At the r2SCAN meta-GGA level, a (100)-oriented surface of orthorhombic BaNb8O14 in Pbam shows a work function of 5.1 eV. According to r2SCAN meta-GGA, a (210)-oriented surface of monoclinic Fe3Ge2Zr in P2_1/m has a work function of 4.5 eV. According to r2SCAN meta-GGA, a (110)-oriented surface of orthorhombic Ag2LiMg2 in Cmcm has a work function of 3.2 eV. At the r2SCAN+rVV10 level, the (10-13) surface of LaPdSb in P63/mmc shows a work function of 2.8 eV. At the r2SCAN meta-GGA level, a (114)-oriented surface of orthorhombic SnTl3Zr12 in Pmmm shows a work function of 3.6 eV. At the DFT (PBEsol) level, a (10-11)-oriented surface of NiAs-type ScTe shows a work function of 2.7 eV. According to r2SCAN meta-GGA, a (10-2)-oriented surface of monoclinic Cu5La5Ni2 in C2/m (no spin) has a work function of 2.9 eV. According to r2SCAN meta-GGA, a (10-10)-oriented surface of trigonal Al4CN3Ti8 in P-3m1 has a work function of 4.0 eV.